Simulation summary

TmPd6Bi (#123), no spin
functional: r2SCAN
E_f: -0.58 eV/atom

Sc4O4S3 (Amm2)
functional: G0W0@r2SCAN
calculated G₀W₀ quasiparticle band gap: 2.95 eV

Ba16ZrSn7O32 (C2/m)
functional: r2SCANh
magnetic moment per atom: 0.00 μB/atom

Hf3GeO8 (#121)
functional: r2SCAN+rVV10
mass per unit volume: 9.50 g cm⁻³
decomposition energy ΔE_d (compound minus competing phases): 10 meV per atom
atomization energy per atom: 7.28 eV/atom

Mg9V10O24 (#2)
functional: r2SCAN+U
cell volume per atom: 10.6 A^3/atom

RbUBr6 (R-3), (11-20) surface
functional: the study of adsorption in HSE06+D4 (starting from r2SCAN+rVV10's structures)
HSE06-D4 adsorption energy of CO: -0.17 eV

La5ScIn6 (#71)
functional: r2SCAN
magnetic moment per atom: 0.00 μB/atom

half-Heusler TiPtGe (F-43m), start: r²SCAN
functional: G0W0@r2SCAN
smallest vertical quasi-particle gap at the G₀W₀ level with an r²SCAN reference: 2.06 eV
energy difference between the lowest direct and fundamental quasiparticle gaps (G₀W₀, r²SCAN starting point): 0.86 eV